Simulation summary

Task: estimate the r²SCAN+rVV10 result for Mg2Ni3As (space group R-3m).
Answer: D(E) averaged from about 0.2 eV below to about 0.2 eV above EF 0.506 states/eV per atom

Q: What does PBEsol give for NiCoSi (space group P4/nmm)?
A: The D(E) averaged from about 0.2 eV below to about 0.2 eV above EF is 1.064 states/eV per atom, the spin polarization P close to the Fermi level is -34.95 % and the largest atomic spin magnetic moment is 0.348 μB.

Q: What does PBEsol+SOC give for GdSn (space group Pm-3m) (on the lattice of LaSn) (remark: doubtful)?
A: The D(E) averaged from about 0.2 eV below to about 0.2 eV above EF is 2.240 states/eV per atom.

Task: estimate the HSEsol result for Mo2Co (space group I4/mcm) (-2.25% uniaxial strain along [110]).
Answer: D(E) averaged from about 0.2 eV below to about 0.2 eV above EF 0.733 states/eV per atom

Q: What does mBEEF give for IrAg7 (space group Fm-3m)?
A: The D(E) averaged from about 0.2 eV below to about 0.2 eV above EF is 0.382 states/eV per atom.

Q: What does HLE17 give for Ca2Au2Ga3Al (space group Cm) (at 4 GPa)?
A: The D(E) averaged from about 0.2 eV below to about 0.2 eV above EF is 0.313 states/eV per atom.

Task: estimate the r2SCAN result for Zn4HgO5 (space group C2/m).
Answer: D(E) averaged from about 0.2 eV below to about 0.2 eV above EF 0.060 states/eV per atom

Task: estimate the OFR2 result for Ga2Au2Sn (space group P3m1).
Answer: D(E) averaged from about 0.2 eV below to about 0.2 eV above EF 0.430 states/eV per atom

Q: What does HSE06 give for AlB4N3As2 (space group R3m)?
A: The D(E) averaged from about 0.2 eV below to about 0.2 eV above EF is 0.027 states/eV per atom.

Q: What does PBEsol give for BaGdS2 (space group R-3m) (-1.2% biaxial strain in the (0001) plane)?
A: The D(E) averaged from about 0.2 eV below to about 0.2 eV above EF is 0.728 states/eV per atom, the mean magnitude of the group velocity on the Fermi surface is 3.088 10⁵ m/s, the spin polarization P close to the Fermi level is -55.87 %, the largest atomic spin magnetic moment is 6.719 μB, the strain energy Es is 2.277 meV per atom and the direction-averaged in-plane stress σip (positive for tension) is -1.167 GPa.

Q: What does rVV10 give for TiMnFePt (space group F-43m) (+2.25% biaxial strain in the (001) plane)?
A: The D(E) averaged from about 0.2 eV below to about 0.2 eV above EF is 0.476 states/eV per atom, the mean magnitude of the group velocity on the Fermi surface is 2.959 10⁵ m/s, the spin polarization P close to the Fermi level is 46.01 %, the largest atomic spin magnetic moment is 3.388 μB, the MAE (positive for easy axis) is -0.074 meV per atom and the magnetocrystalline anisotropy constant K (K > 0 for an easy axis) is -0.816 MJ/m³.

Task: estimate the PBEsol result for ZrPdGe (space group P-6m2).
Answer: D(E) averaged from about 0.2 eV below to about 0.2 eV above EF 0.454 states/eV per atom, mean magnitude of the group velocity on the Fermi surface 4.530 10⁵ m/s, Voigt–Reuss–Hill shear modulus 70.98 GPa, Hill-averaged Young's modulus 185.2 GPa, relative total energy (Pnma phase taken as zero) 104.5 meV per atom and Poisson's ratio (Voigt–Reuss–Hill average) 0.304

Q: What does HSE06 give for Hf6MnAs2 (space group P-62m)?
A: The D(E) averaged from about 0.2 eV below to about 0.2 eV above EF is 0.336 states/eV per atom, the spin polarization P close to the Fermi level is 24.58 % and the largest atomic spin magnetic moment is 3.230 μB.

Q: What does r2SCAN give for MgCuAs (space group I41md)?
A: The D(E) averaged from about 0.2 eV below to about 0.2 eV above EF is 0.263 states/eV per atom.

Q: What does v2-sregTM give for WCo7 (space group Fm-3m) (+1% biaxial strain in the (001) plane)?
A: The D(E) averaged from about 0.2 eV below to about 0.2 eV above EF is 0.833 states/eV per atom, the spin polarization P close to the Fermi level is -70.70 % and the largest atomic spin magnetic moment is 2.027 μB.

Q: What does r²SCAN+SOC give for EuNiGa6 (space group P4/mmm)?
A: The D(E) averaged from about 0.2 eV below to about 0.2 eV above EF is 0.390 states/eV per atom, the largest atomic spin magnetic moment is 6.444 μB and the largest orbital moment magnitude on any atom is 0.274 μB.